DFT results

Hg3ZnS4 [Amm2], Ima2 order
functional: HSE06 hybrid DFT
total energy with respect to the P-43m-ordered phase: 10.12 meV per atom

ordered Hg0.25Zn0.75S [Amm2], Imm2 configuration
functional: DFT (PBEsol)
total energy with respect to the P-43m-ordered phase: 8.188 meV per atom

NaAu3ZrTe4 [Imm2]
functional: r2SCAN meta-GGA
total energy with respect to the P-43m-ordered phase: 62.41 meV per atom